Computed values

compound	symmetry	system	theory	remark	result
BiNO₂F₆	Cmmm	-	HSE06+D3	without LO-TO splitting	highest zone-center phonon frequency 2605 cm⁻¹
Mg₂Y₃Sc	P4/mmm	+3% strain applied along the [100] axis	r2SCAN	-	lowest optical phonon at the zone centre (negative if imaginary) 80.12 cm⁻¹